Simulation summary

compound & symmetry & system & method & result \\
\hline
SrCu2Ga2 & P4/nmm, tetragonal & - & r²SCAN & electronic DOS in a window of about ±0.2 eV centered on the Fermi energy 0.425 states/eV per atom \\
TaFeNi2 & P4/mmm, tetragonal & - & r2SCAN+SOC & electronic DOS in a window of about ±0.2 eV centered on the Fermi energy 0.529 states/eV per atom; largest local spin magnetic moment μ_spin 1.548 Bohr magnetons; max. abs. orbital moment on a single atom 0.055 Bohr magnetons \\
FePt4Ni4 & I4/mmm, tetragonal & uniaxially strained by -1.6% along [100] & PBEsol & electronic DOS in a window of about ±0.2 eV centered on the Fermi energy 0.957 states/eV per atom; spin polarisation near the Fermi level -23.91 %; largest local spin magnetic moment μ_spin 2.946 Bohr magnetons; elastic strain energy 3.187 meV per atom; uniaxial stress σ (positive in tension) -5.065 GPa \\
ZrTiVN3 & P3m1, trigonal & (11-20)-plane biaxial strain: -4.5% & SCAN+rVV10 & electronic DOS in a window of about ±0.2 eV centered on the Fermi energy 0.544 states/eV per atom \\
Rb2N2F & C2/m & - & r²SCAN & electronic DOS in a window of about ±0.2 eV centered on the Fermi energy 0.484 states/eV per atom \\
Ba2IrO4 & I4/mmm, tetragonal & (001)-plane biaxial strain: +1% & PBEsol & electronic DOS in a window of about ±0.2 eV centered on the Fermi energy 0.547 states/eV per atom; elastic strain energy 2.662 meV per atom; mean in-plane normal stress in the tension-positive convention 2.808 GPa \\
Sc4LiAg3 & P4/mmm, tetragonal & - & PBEsol & electronic DOS in a window of about ±0.2 eV centered on the Fermi energy 0.952 states/eV per atom \\
V2CrMo & P4/mmm, tetragonal & - & LDA (VWN) & electronic DOS in a window of about ±0.2 eV centered on the Fermi energy 0.834 states/eV per atom; average Fermi velocity 5.191 10⁵ m/s \\